Calculated properties

Zr₃CaN₃H (Pm3̄m)
functional: r2SCAN
heat of formation: -1.29 eV/atom